DFT (r2SCAN) run on BiMgRu [P4/nmm, #129] finished: Ru 4d PDOS at EF (states/eV/Ru atom) = 0.87, Bi 6s PDOS at EF (states/eV/Bi atom) = 0.030, Bi 6p PDOS at EF (states/eV/Bi atom) = 0.54
DFT (r2SCAN) run on ZrMnSn [P63/mmc] finished: Zr 4d PDOS at EF (states/eV/Zr atom) = 1.11, Mn 3d PDOS at EF (states/eV/Mn atom) = 0.57, Sn 5s PDOS at EF (states/eV/Sn atom) = 0.009, Sn 5p PDOS at EF (states/eV/Sn atom) = 0.25
DFT (r2SCAN) run on Mo3Rh5 [Cmmm, #65] finished: Mo 4d PDOS at EF (states/eV/Mo atom) = 0.86, Rh 4d PDOS at EF (states/eV/Rh atom) = 0.62
DFT (r2SCAN) run on Zr2Cu3Zn [P63/mmc] finished: Zr 4d PDOS at EF (states/eV/Zr atom) = 1.54, Cu 3d PDOS at EF (states/eV/Cu atom) = 0.17, Zn 3d PDOS at EF (states/eV/Zn atom) = 0.020
DFT (r2SCAN) run on Al2GaLa6 [Immm, #71] finished: La 5d PDOS at EF (states/eV/La atom) = 1.09, La 4f PDOS at EF (states/eV/La atom) = 0.11, Ga 4s PDOS at EF (states/eV/Ga atom) = 0.044, Ga 4p PDOS at EF (states/eV/Ga atom) = 0.55, Al 3p PDOS at EF (states/eV/Al atom) = 0.73
DFT (r2SCAN) run on Au6InZr2 [C2/m, #12] finished: Zr 4d PDOS at EF (states/eV/Zr atom) = 0.66, Au 5d PDOS at EF (states/eV/Au atom) = 0.056, In 5s PDOS at EF (states/eV/In atom) = 0.052, In 5p PDOS at EF (states/eV/In atom) = 0.14
DFT (r2SCAN) run on Al7Mg3Rh2 [C2/c, #15] finished: Rh 4d PDOS at EF (states/eV/Rh atom) = 0.29, Al 3p PDOS at EF (states/eV/Al atom) = 0.30
DFT (r2SCAN) run on CuGa8Zn2 [C2/m, #12] finished: Cu 3d PDOS at EF (states/eV/Cu atom) = 0.081, Zn 3d PDOS at EF (states/eV/Zn atom) = 0.009, Ga 4s PDOS at EF (states/eV/Ga atom) = 0.073, Ga 4p PDOS at EF (states/eV/Ga atom) = 0.23